First-principles data

Within DFT (PBEsol), an isolated W adatom on one Pt layer pseudomorphic with Ir(111) (remark: not checked against measurements; the added element's arrangement is assumed) is found to have a hopping diffusion barrier in the easiest direction of 0.354 eV and a barrier for exchange with a surface atom of 1.002 eV.